Cu2AlGaO4 [P-3m1], biaxially strained by -3% in the (0001) plane by DFT (PBE) -> strain-induced change in total energy 21.09 meV atom⁻¹